Q: What does HSE06 hybrid DFT give for ScAgSe2 (space group C2/m)?
A: The volume is 23.9 Å³ per atom.